| Formula | Symmetry | Theory | Result | lab value |
|---|---|---|---|---|
| cubic BaAuTiTaO₆ | F4̄3m, #216 | HSE | calculated minimum direct band gap 2.76 eV; bandgap calculated with spin–orbit coupling (SOC) 1.66 eV; theoretical density 8.74 g/cc; energy above the lowest-energy combination of other phases 252 meV atom⁻¹ | - |
| pyrite-type cadmium peroxide | - | HSE | calculated minimum direct band gap 3.20 eV | - |
| tetragonal CuGaSi₂As₄ | I4̄, #82 | r²SCAN | calculated minimum direct band gap 0.86 eV | - |
| CaAlO(BO3) | Pccn | HSE | calculated minimum direct band gap 6.59 eV | - |
| chalcopyrite silver aluminum sulfide | - | r2SCAN+rVV10 | calculated minimum direct band gap 2.50 eV | band gap 3.13 eV (chalcopyrite) |
| hexagonal SnTa₂MoSe₃S₃ | P6₃, #173 | HSEsol | calculated minimum direct band gap 1.14 eV; theoretical density 7.07 g/cc; energy above the lowest-energy combination of other phases 1 meV atom⁻¹ | - |
| rhombohedral La₃Mg₂Sb₃O₁₄ | R3̄m, #166 | HSE | calculated minimum direct band gap 4.61 eV | - |
| monoclinic MgIn₄Se₇ | P2₁, #4 | HSEsol | calculated minimum direct band gap 1.69 eV; theoretical density 5.07 g/cc | - |